We ran DFT-LDA on ScGeSbTe4 (R3m) and found that its electronic density of states near the Fermi level (within about 0.4 eV) is 0.157 states/eV per atom.

We ran r2SCAN meta-GGA on F substituting for O (next to 1 Ir and 2 Nb) in Ir2NbVO8 (Pmmm) (1 in 16) and found that its electronic density of states near the Fermi level (within about 0.4 eV) is 0.368 states/eV per atom, its spin polarisation of the electronic states near the Fermi level is 30.68 %, its total spin magnetic moment of the cell is 0.872 μ_B and its largest local magnetic moment (spin contribution) is 0.867 μ_B.

When Si substituting for Al in Fe3Al (Fm-3m) (1 in 8) is calculated with DFT (PBE), the electronic density of states near the Fermi level (within about 0.4 eV) is 0.976 states/eV per atom, the spin polarisation of the electronic states near the Fermi level is -15.98 %, the total spin magnetic moment of the cell is 43.67 μ_B and the largest local magnetic moment (spin contribution) is 2.343 μ_B.

When the Ti_Nb⁰ defect in NbTiC₂ (#166) (28-atom cell) is calculated with r2SCAN+rVV10, the electronic density of states near the Fermi level (within about 0.4 eV) is 0.284 states/eV per atom.

When the Cu_Al⁰ defect (site 3 of 3) in Al₆Cu (#12) (35-atom cell) is calculated with DFT (PBEsol), the electronic density of states near the Fermi level (within about 0.4 eV) is 0.397 states/eV per atom.

When CuZrSiAs (#129) is calculated with DFT-LDA, the electronic density of states near the Fermi level (within about 0.4 eV) is 0.203 states/eV per atom.

We ran r2SCAN meta-GGA on Ti3W3C5 (Cm) and found that its electronic density of states near the Fermi level (within about 0.4 eV) is 0.341 states/eV per atom.

We ran r2SCAN meta-GGA on the V_Mo⁰ defect in Co₃Rh₃MoTi (#99) (32-atom cell) and found that its electronic density of states near the Fermi level (within about 0.4 eV) is 0.781 states/eV per atom and its spin polarisation of the electronic states near the Fermi level is -39.28 %.

When CuAl (#166) is calculated with DFT (PBEsol), the electronic density of states near the Fermi level (within about 0.4 eV) is 0.323 states/eV per atom.

We ran AM05 on Hf₄BNO₂ (#10) and found that its electronic density of states near the Fermi level (within about 0.4 eV) is 0.285 states/eV per atom.

We ran r2SCAN meta-GGA on Si2CGe (P3m1) and found that its electronic density of states near the Fermi level (within about 0.4 eV) is 0.158 states/eV per atom.

When cubic ReO₃ is calculated with r2SCAN+SOC (remark: doubtful: the k-mesh, or the interpolation on it, may be too coarse), the electronic density of states near the Fermi level (within about 0.4 eV) is 0.240 states/eV per atom.

When ordered Sn₀.₂₅Si₀.₇₅C (#8) is calculated with DFT (PBEsol), the electronic density of states near the Fermi level (within about 0.4 eV) is 0.231 states/eV per atom.

We ran PBE+D3(BJ) on the Ga_P⁰ defect in Ga₄N₂PAs (#156) (32-atom cell) and found that its electronic density of states near the Fermi level (within about 0.4 eV) is 0.120 states/eV per atom.

We ran r2SCAN+rVV10 on ordered SnS₁.₂₅Te₀.₂₅Se₀.₅ (#6) and found that its electronic density of states near the Fermi level (within about 0.4 eV) is 0.109 states/eV per atom.

When cubic antiperovskite MgCNi₃ is calculated with rVV10 (remark: doubtful), the electronic density of states near the Fermi level (within about 0.4 eV) is 0.667 states/eV per atom.

We ran rev-vdW-DF2 on the Pb_Sn defect (next to 6 Au) in Sn₂CuAu (#187) (1 in 16) (remark: doubtful) and found that its electronic density of states near the Fermi level (within about 0.4 eV) is 0.308 states/eV per atom.

When Y₄PS₃ (#221) is calculated with DFT (PBE), the electronic density of states near the Fermi level (within about 0.4 eV) is 0.369 states/eV per atom, the shear modulus (VRH average) is 55.04 GPa, the VRH Young's modulus is 137.9 GPa and the maximum phonon frequency at Γ (simulation cell) is 300.9 1/cm.

We ran DFT-LDA on a neutral Ge-on-Se antisite in GeSb2Se2Te2 (R-3m) (28-atom cell) (remark: doubtful: the cells may differ in a second way, such as a distortion that only some of them made, so their differences needn't come from the stated change) and found that its electronic density of states near the Fermi level (within about 0.4 eV) is 0.406 states/eV per atom.

We ran rev-vdW-DF2 on TaMoS4 (P-6m2) and found that its electronic density of states near the Fermi level (within about 0.4 eV) is 0.335 states/eV per atom.

We ran r2SCAN meta-GGA on GaIn₂Te₂S₂ (#6) and found that its electronic density of states near the Fermi level (within about 0.4 eV) is 0.249 states/eV per atom.

We ran r2SCAN+rVV10 on Hf substituting for Zr in ZrTi3N4 (Pm-3m) (1 in 4) and found that its electronic density of states near the Fermi level (within about 0.4 eV) is 0.419 states/eV per atom.

We ran DFT (PBEsol) on the Ge_Si⁰ defect (next to 4 Ge) in Si₃CGe₂ (#156) (24-atom cell) and found that its electronic density of states near the Fermi level (within about 0.4 eV) is 0.147 states/eV per atom.

When Ga₃N₂P (#186) is calculated with DFT (PBE), the electronic density of states near the Fermi level (within about 0.4 eV) is 0.066 states/eV per atom.

We ran DFT (PBEsol) on B20 MnSi and found that its electronic density of states near the Fermi level (within about 0.4 eV) is 0.764 states/eV per atom, its spin polarisation of the electronic states near the Fermi level is -22.26 % and its largest local magnetic moment (spin contribution) is 0.963 μ_B. Experiment gives MnSi (P213) an ordered moment of 0.4 μB (cubic B20, for Mn, helimagnetic ordered state).

We ran optB88-vdW on Pb substituting for Al in Ti3AlC (Pm-3m) (25% Pb) and found that its electronic density of states near the Fermi level (within about 0.4 eV) is 0.833 states/eV per atom.

We ran r2SCAN meta-GGA on Pd₅Fe (#8) and found that its electronic density of states near the Fermi level (within about 0.4 eV) is 0.805 states/eV per atom, its spin polarisation of the electronic states near the Fermi level is -44.07 % and its largest local magnetic moment (spin contribution) is 3.445 μ_B.

We ran DFT (PBEsol) on the Si_Ge⁰ defect in ordered PtGe₀.₅Si₀.₅ (#99) (32-atom cell) and found that its electronic density of states near the Fermi level (within about 0.4 eV) is 0.188 states/eV per atom.

When Mo substituting for Ti (site 2 of 2) in ZrTi4N5 (C2/m) (1 in 12) is calculated with r2SCAN meta-GGA, the electronic density of states near the Fermi level (within about 0.4 eV) is 0.391 states/eV per atom.

We ran DFT (PBE) on a neutral Ni vacancy in NiSi2 (Fm-3m) (24-atom cell) and found that its electronic density of states near the Fermi level (within about 0.4 eV) is 0.300 states/eV per atom.

When the Ag_In defect in bcc In (1 in 32) is calculated with r2SCAN meta-GGA (remark: doubtful), the electronic density of states near the Fermi level (within about 0.4 eV) is 0.461 states/eV per atom.

When the Oᵢ⁰ defect in IrLaSi₃ (#107) (25-atom cell) is calculated with AM05, the electronic density of states near the Fermi level (within about 0.4 eV) is 0.303 states/eV per atom.